Computed values

Crystal  Space group  System  Method  Remark  Result
RbGaSbH  P3m1  (11-20) surface, 10.9 Å film  HISS  -  electron affinity χ 2.34 eV
ZrNi2Si2  I4/mmm  Pd substituting for Ni, 1 in 10  vdW-DF3-opt1  -  DOS within ~0.4 eV of EF 0.601 states/eV per atom
Bi5SbSe3Te6  Cm  sheet, 2 layers  r²SCAN+D3(BJ)  -  cleavage energy Ecl 0.30 J/m2
Au2PtLa8  -  slab model of the (110) surface, approximately 10 Å thick, indexed in the ordered unit cell, with Lu on the outermost La sites  HISS  -  DOS within ~0.2 eV of EF 0.905 states/eV per atom
Hf3La2O9  No. 197  vanadium substituting for Hf, 1 out of 6  r2SCAN  -  unit-cell parameter a 9.340 Å; mean dopant–neighbour distance over the 6 closest atoms 1.963 Å; volume change per atom -2.255 %
aluminum arsenate  No. 4  -  PBEsol  doubtful  hole effective mass (harmonic mean over directions) 3.334 m0
bcc sodium  -  Zr at a substitutional site, 1 out of 32  r²SCAN+SOC  doubtful  substitutional energy 3.36 eV
tetragonal strontium molybdate  -  Rh substituting for Mo, with 12.5% rhodium  HSE06  -  unit-cell parameter a 5.415 Å; unit cell dimension c 12.09 Å; mean dopant–neighbour distance over the 4 closest atoms 1.769 Å; volume change per atom 0.052 %
MoPt9Cu2  P4/mmm  neutral Mo vacancy, 48-atom cell  r²SCAN+D3(BJ)-ATM  -  DOS within ~0.4 eV of EF 0.904 states/eV per atom
CoFePBr  No. 25  2D slab, thickness 1 layer  rev-vdW-DF2  -  DOS within ~0.2 eV of EF 0.686 states/eV per atom
Zn3Ni2Rh  No. 123  Pt substituting for Ni, 1 out of 8  PBEsol  -  substitutional energy -0.53 eV
CsClF2  C2/m  neutral Cl vacancy, 32-atom cell  r²SCAN+D3(BJ)-ATM  -  calculated largest eigenvalue gap in the neighborhood of the Fermi level 4.204 eV; calculated energy gap between occupied and unoccupied states 0.000 eV
Au5BiS4  P-1  As substituting for S (2-fold site), 1 in 12  LDA  doubtful: it includes the strain energy of another functional's geometry  substitutional energy 1.00 eV
InPd2Zr2Sb  No. 122  Ir substituting for Pd, 1 out of 8  PBEsol+U  -  calculated largest eigenvalue gap in the neighborhood of the Fermi level 0.525 eV; calculated energy gap between occupied and unoccupied states 0.000 eV
NbWO4  I41md  (110) surface, 4.9 Å film  r²SCAN+rVV10  -  specific surface energy 1.71 J/m2
Pd5Fe  -  slab model of the (010) surface, thickness t ≈ 11 Å  PBEsol  -  DOS within ~0.2 eV of EF 0.978 states/eV per atom; spin polarisation near the Fermi level -26.11 %; largest single-site spin moment (m_max) 3.359 μ_B